First-principles data

| Compound | Space group | Case | Method | Remark | Result |
|---|---|---|---|---|---|
| bare α-quartz SiO2(0001), closed by siloxane bridges | - | etch step (*O)4Si + HF(g) + HF(g) → (*O)3SiF + *OH + HF(g) (HF breaking the Si-O back bond, with a second HF as the proton's relay), periodic slab with a lateral area of 1.44 nm² | HSE06-D3(BJ)//r2SCAN+rVV10 with a ωB97M-V cluster correction | not checked against measurements | total adsorption energy of the two co-adsorbed reactants (negative for exothermic adsorption) -0.63 eV; net energy change from isolated reactants to isolated products -1.02 eV; ΔE (separated reactants → adsorbed products) -0.70 eV |
| amorphous HfO2 with 7.5 oxygen atoms per nm² of its clean surface exchanged for chlorine at 2 Cl per O | - | lateral cell area of 1.20 nm² | RPBE//r2SCAN+rVV10 | a rebuilt layer, which a real surface needn't reach; one patch of a glass that a learned potential made; the slab may be too thin | change in vacuum level on surface modification, aligned to the potential in the slab interior 2.08 eV |
| the aqueous cleavage of the Si-Si bond of Si(OSiH3)(SiH3)2-SiH3 (a cluster model of silicon under its native oxide) by water | - | 3 further explicit waters, in pure water, associative path | ωB97M-V/C-PCM//B3LYP-D4 | this method missed its lab check; a lower path may exist | Gibbs free energy barrier at 25 °C (largest rise from the reactants or any preceding minimum) 122.3 kJ/mol; base-10 logarithm of the per-bond Eyring rate (s⁻¹) in neat water at 25 °C -8.6 |
| Co interstitial in a-Al2O3 | - | averaged over cells with only the lowest-energy site of each counted | HSE06 on r2SCAN geometries | not checked against measurements; a learned potential made the glass; an electronic state is unsure | (3+/2+) CTL above the VBM 0.29 eV |
| amorphous InGaZnO4 cooled from the melt at 270 K/ps | - | Zn atom (bonded to 4 O; 3.91 Å from the defect) at an O vacancy holding two H (charge 0; as two H on metals; the missing O was bonded to 2 In, 1 Ga and 1 Zn; nearest metals Ga at 1.8 Å, In at 2.2 Å, In at 2.3 Å, Zn at 2.3 Å and In at 3.6 Å) | HSE06 on r2SCAN geometries | such values missed their lab check; a learned potential made the glass | ⁶⁷Zn NQCC (C_Q) 27.9 MHz |
| reactant complex of the gas-phase abstraction Ru(dmpd)2 + OH → Ru(CH3C(CH2)CHC(CH2)CH2)(dmpd) + H2O | - | doublet; dmpd: 2,4-dimethylpentadienyl | ωB97X-D3(BJ) | - | C–H distance (bond broken in the reaction) 1.10 angstrom; MBO of the C–H bond that breaks in the reaction 0.95; O–H distance (bond formed in the reaction) 2.38 angstrom; Mayer bond order of the O–H bond formed in the reaction 0.00 |
| SiH2 on an initially clean (010) face of NiSi, orthorhombic Pnma cell, shortest axis b | - | non-dissociative adsorption, θ = 0.89 nm⁻² | r2SCAN+rVV10 | the thin slab distorts; the surface is metastable, as it has a lower form; at best metastable, as a reacted form is lower in r2SCAN+rVV10; a bond of the surface opens | Q_Bader(adsorbate), net 0.16 e; change in surface work function due to the adsorbate 0.08 eV |
| 3C-SiC (F-43m) at a substitutional Sb doping level of 7.6×10²⁰/cm³ (1.56% of C sites) | - | periodic charge-neutral doping, pristine r2SCAN lattice constants, SOC not included | DFT-r2SCAN | not checked against measurements | doping-induced conduction band edge shift (aligned at the host cores) -0.072 eV; retained spectral weight at the conduction band minimum (CBM) 98 %; Sb contribution to the conduction band minimum 2.5 % |
| aqueous acid attack by H3O⁺ on cluster-modeled SiO2 (Si(OSiH3)2(OH)-OSiH3) with hydrolytic Si-O bond rupture | - | 3 additional explicit water molecules, 1 M etchant, associative mechanism | B3LYP-D4/C-PCM | this method missed its lab check; probably too high, as the hydronium must stay beside the bond | Gibbs free energy increase at 25 °C between the two points that define the ωB97M-V barrier 96.2 kJ/mol |
| wurtzite Al0.67Sc0.33N with Ga on 16.7% of the cation sites | - | (0001) film at +2% biaxial strain, one quasi-random Al24Sc16Ga8N48 cell | r2SCAN+rVV10 | - | mean q_B(Al) 2.49 e; mean q_B(Sc) 1.89 e; mean q_B(Ga) 1.63 e; mean q_B(N) -2.15 e |
| hexagonal nickel antimonide | - | - | r2SCAN+SOC | not checked against measurements | a-axis ρ₀λ figure of merit in the constant-mean-free-path approximation 10.0 ×10⁻¹⁶ Ω m²; c-axis ρ₀λ figure of merit in the constant-mean-free-path approximation 10.6 ×10⁻¹⁶ Ω m²; orientation-averaged ρ₀λ figure of merit in the constant-mean-free-path approximation 10.2 ×10⁻¹⁶ Ω m² |
| Cl-covered Ge(111) | - | reaction SiH4(g) + Cl* → H* + SiH3Cl(g) (exchange with a surface group; the two bonds swap partners) at a surface Ge atom, 1.25 nm² cell | rev-vdW-DF2//r2SCAN+rVV10 | not checked against measurements | binding energy before reaction (negative if bound) -0.13 eV; E(separated products) − E(separated reactants) -0.20 eV; ΔE_rxn from the separated reactants to the adsorbed products, prior to desorption -0.42 eV; desorption energy of the gaseous product 0.22 eV |
| CH3* on Ru(0001) at an EtCp precoverage of 1.3 nm⁻² | - | simulation cell of 1.59 nm² in the surface plane | RPBE//rev-vdW-DF2 | the same calculation in rev-vdW-DF2 missed its lab check on clean surfaces; the clean surface's cell may differ in width | weakening of adsorption relative to the clean surface (positive if weaker) 0.14 eV |
| Ni_Pt in free-standing monolayer 1T-PtSe2 | - | - | r2SCAN+rVV10 | not checked against measurements | formation energy when neutral (from fcc Ni and fcc Pt) 0.53 eV |
| gaseous Hf(OH)⁺ | - | singlet, cation of: hydroxohafnium | B2GP-PLYP-D3(BJ)//ωB97X-D3(BJ) | - | triplet energy relative to the singlet (without ZPE) 0.36 eV |
| a Si dangling bond (backed by three N) near the interface of Si3N4 on the polar faces of GaN | - | 1.0 Å into the amorphous Si3N4 from interface 2, the N face, (000-1), of GaN against Si3N4, total charge 0, reaction: Si• + H2 → Si-H + H | DFT-r2SCAN | one path at one site in one model; not checked against measurements | initial-state energy, E_IS, with the lone neutral dangling bond and H2 in the gas phase as the energy zero 0.12 eV; transition-state energy relative to the isolated neutral dangling bond and gas-phase H2 0.68 eV; ΔE of reaction, isolated reactants to isolated products 0.70 eV |
| monoclinic zirconium dioxide | #14 | Si_Zr, net magnetization 1 μB (q = -1), 0 μB (q = -2) | DFT-r2SCAN | one charge would lose its carrier to a band; this method missed its lab check | (1-/2-) CTL above the VBM 4.20 eV; (1-/2-) CTL below the CBM -0.04 eV |
| thermal ALD of CoSi on Co/Si-terminated CoSi(100) from CoCl2, then SiH3Cl | - | doses: 10 Pa for 2 s then 100 Pa for 10 s, with 5 s purges | a mean-field microkinetic model on optB88-vdW//rev-vdW-DF2 (worse than guessing on published processes) | this model missed its lab check; growth from the precursor alone may be false; some by-products' volatility is assumed; self-limited growth, off the film's composition; the amount may depend on the film's assumed reach | net Co GPC at 300 °C 23 atoms/nm²; net Si GPC at 300 °C 46 atoms/nm² |
| Si2* on Si-terminated NbSi2(10-12) | - | - | optB88-vdW//rev-vdW-DF2 | the same calculation in rev-vdW-DF2 missed its lab check | formation energy relative to SiH4(g) and H2(g) -0.82 eV |
| HfAl | #63 | V_Hf | RPBE + dilute-defect thermodynamics | not checked against measurements | effective energy of formation of the defect at low temperature, stoichiometric crystal 2.72 eV |
| clean Cu(111) surface versus an a-SiO2 surface with 4.1 OH groups per nm² | - | initial uptake of (cyclopentadienyl)tris(dimethylamido)hafnium with no inhibitor, precursor partial pressure 10 Pa | transition-state theory on optB88-vdW//r2SCAN+rVV10 (no better than guessing on published processes) | r2SCAN+rVV10 missed its lab check on sticking probabilities; first steps on ideal surfaces, not a film's selectivity; one patch of a glass that a learned potential made; the slab has a lower form; this approach missed its lab check on selectivity; uptake on Cu(111) may be too high | decadic logarithm of the uptake rate ratio r(Cu(111))/r(SiO2) at 150 °C -0.1; decadic logarithm of the uptake rate ratio r(Cu(111))/r(SiO2) at 250 °C -0.8; decadic logarithm of the uptake rate ratio r(Cu(111))/r(SiO2) at 350 °C -1.6 |
| Mo(acac)2 → Mo(CH3C(O)CHC(CH2)O)(acac) + H (all species adsorbed on Mo(321)) | - | acac: acetylacetonate | harmonic transition-state theory on optB88-vdW//rev-vdW-DF2 | the same calculation in rev-vdW-DF2 missed its lab check on barriers | log10 of the forward rate constant in s⁻¹ at 200 °C 12.7; log10 of the forward rate constant in s⁻¹ at 300 °C 12.9; log10 of the forward rate constant in s⁻¹ at 400 °C 13.0; log10 of the backward rate constant in site⁻¹ s⁻¹ at 300 °C and unit coverages 5.2 |
| gaseous PH2F⁺ | - | doublet, cation of: fluorophosphine | ωB97X-D3(BJ) | - | vibrational zero-point energy 0.542 eV |
| polar orthorhombic (space group No. 29) Hf0.5Zr0.5O2 with Sc on 6.25% of cation sites, compensating V_O on 1.56% and uncompensated V_O on 3.12% of O sites | - | fully relaxed, one Hf15Zr15Sc2O61 special quasirandom structure (SQS), single-domain, x_1 along the long axis and x_3 along P, with P referenced to fluorite | DFT-PBEsol | not checked against measurements | elastic constant C44 78 GPa; elastic constant C55 79 GPa; elastic constant C66 111 GPa |
| HNMe2 adsorbed on bare RuAl(110) | - | non-dissociative adsorption, θ = 1.00 nm⁻² | r2SCAN+rVV10 | - | shortest N_ads–Ru_surf bond distance 2.25 angstrom; largest C-N bond length change, adsorbed minus free molecule 0.023 angstrom |
| the reaction Ir(C2H4)F5* → IrF5* + C2H4* on Ir(111) | - | - | RPBE//rev-vdW-DF2 | only an estimate, as no saddle converged | E_a from the adsorbed reactant 1.88 eV |
| sodium–rubidium neutral-atom pair in isolation | - | zero of energy at infinitely separated atoms, lowest electronic state obtained | scalar-relativistic r2SCAN | not checked against measurements | pair potential V(r) at r = 0.5 Å 858.7 eV; pair potential V(r) at r = 0.6 Å 502.5 eV; pair potential V(r) at r = 0.7 Å 296.4 eV; pair potential V(r) at r = 0.8 Å 182.3 eV; pair potential V(r) at r = 0.9 Å 118.2 eV; pair potential V(r) at r = 1 Å 80.58 eV |
| O vacancy in amorphous In–Ga–Zn–O with a cation ratio In:Ga:Zn of 3:2:1 | - | S8 (174-atom structural model) | DFT-r2SCAN | a learned potential made the glass; not checked against measurements | mean energy over all O sites relative to the most stable form found, charge +2, each only locally relaxed 1.34 eV; site-to-site standard deviation of the energy across all O sites, charge state +2, local relaxation only 0.65 eV |
| gaseous tris(methylcyclopentadienyl)scandium (Sc(MeCp)3) | - | Sc atom (bonded to 15 C), isolated molecule | RPBE ΔSCF on r2SCAN+rVV10 geometries | its lab check passed, but lacked some of these elements; less sure for a transition metal in a compound | core-level Sc 2p3/2 binding-energy shift (relative to Sc bonded to 15 C in gaseous ScCp3) -0.35 eV |
| gas-phase reaction B(OMe)3 + HF → BF(OMe)2 + MeOH | - | - | PBE0-D3(BJ) | - | absolute value of the TS imaginary frequency 909 cm⁻¹; r‡(F···H), breaking 1.209 angstrom; r‡(B···O), breaking 1.521 angstrom; TS O-H bond distance (bond being made) 1.148 angstrom; TS B-F bond distance (bond being made) 1.777 angstrom |
| gas-phase dissociation Ir(C5Me5)(C2H4)2⁻ → Ir(C2H4)2⁻ + C5Me5 | - | - | ωB97M-V//ωB97X-D3(BJ) | not checked against measurements; more diffuse functions might bind the anion more; the ion is at best metastable; a dipole-bound anion wouldn't show in this basis | dissociation energy D_0 2.41 eV |
| wurtzite Ga0.75Sc0.25N with 12.5% Gd on the cation sublattice | - | σ = 0, single SQS configuration, Ga30Sc12Gd6N48 | r2SCAN+rVV10 | - | average Born dynamical charge of Ga transverse to the c axis 2.73 e; mean Z*_zz of Ga (z ∥ c) 2.82 e; average Born dynamical charge of Gd transverse to the c axis 3.15 e; mean Z*_zz of Gd (z ∥ c) 3.55 e; average Born dynamical charge of Sc transverse to the c axis 3.06 e; mean Z*_zz of Sc (z ∥ c) 3.38 e |